## corundum-type indium(III) sulfide, (0001) surface, film thickness 8.8 Å
DFT-PBEsol results
E_vac − E_CBM: 5.1 eV

## I₂La₂P in P-3m1
PBE+D3(BJ) results
electronic density of states near the Fermi level (within about 0.2 eV): 0.363 states/eV per atom